ordered Mg0.5Cd0.5Se in No. 59 was studied in r2SCAN, where its average ε∞ equals 7.469 and its orientationally averaged refractive index in the long-wavelength limit equals 2.733.

CaZr2TeO8 in No. 65 was studied in HSEsol, where its incompressibility equals 195 GPa.

LiLa2FeO6 in No. 148 was studied in PBEsol (remark: not the ground state), where its maximum spin magnetic moment on a single atom equals 2.230 μB.

Zr3Nb2TiN6 in No. 156 was studied in vdW-DF2, where its volume equals 11.9 Å^3/atom.

TiNb2Ru in F-43m (at 9 GPa) was studied in PBEsol, where its density of states within about 0.2 eV of the Fermi energy equals 0.906 states/eV per atom and its mean Fermi velocity ⟨vF⟩ equals 4.573 10⁵ m/s.

TaTi3C2 in No. 6 was studied in PET-OMat-S (machine-learned potential), where its volume equals 13.5 Å^3/atom.

Within r²SCAN+D3(BJ), Ba2Zn2O2SeTe in No. 156 is found to have a volume of 24.1 Å^3/atom.

ScCu5 in F-43m was studied in SevenNet-0 (machine-learned potential), where its wavenumber of the lowest-lying optical phonon at the Brillouin zone centre (negative if imaginary) equals 67.60 cm⁻¹.

Within HSE12s, In4P2AsSb in No. 156 (at 4 GPa) is found to have a calculated lowest direct bandgap of 0.184 eV.

Within HSE06, PtCu2Ga in No. 123 is found to have a θD from elastic constants of 285.5 K.

Within r2SCAN, Ti2NbSi2 in No. 127 is found to have an E_form of -0.80 eV per atom.

CsKH2Br4 in No. 97 was studied in OFR2, where its E_form equals -1.20 eV per atom.